According to r2SCAN+rVV10, I4/mmm Pt2Si(101)/P4_2/nmc ZrO2(001) (remark: this method failed a lab check: work of separation) has a work of separation (WoS) of 0.84 J m-2.